* D019 MoCo3 (P63/mmc), Na substituting for Co, 1 in 18: DFT-PBEsol electronic density of states near the Fermi level (within about 0.4 eV) 0.937 states/eV per atom, spin polarization near E_F -2.13 %, total spin magnetic moment of the cell 3.069 μB, maximum local spin moment 0.373 μB
* SrRhNiGa2 (I-4m2): HISS electronic density of states near the Fermi level (within about 0.4 eV) 0.318 states/eV per atom